First-principles data

gaseous SiCpF2⁻, singlet, anion of: (cyclopentadienyl)difluorosilicon | ωB97X-D3(BJ) | net Hirshfeld charge on the Si atom: 0.08 e | Hirshfeld charge on the Cp ligand: -0.51 e | Hirshfeld net atomic charge on each fluorine: -0.29 e